Within RPBE//rev-vdW-DF2, the reaction Ru(CH3C(CH)CHC(CH2)CH3)* → Ru* + CH3C(CH)CHC(CH2)CH3* on Ru(10-15) precovered with 13.3 O per nm² (surface cell area 1.35 nm²) (remark: the layer rearranges into a higher form than its reference, and a lower one may exist; the search may have missed a lower arrangement of the layer; the clean surface was searched harder than the layer; it binds differently on the clean surface) is found to have a transition-state energy relative to that on the clean surface, both referenced to the gas phase of 6.92 eV. Within RPBE//rev-vdW-DF2, N2O(ads) → N2(ads) + O(ads) on Me-amd-precovered (2.5 nm⁻²) Ir(111) (1.61 nm² cell, Me-amd: N,N'-dimethylacetamidinate) (remark: the clean surface's cell may differ in width) is found to have a transition-state energy relative to that on the clean surface, both referenced to the gas phase of -0.29 eV.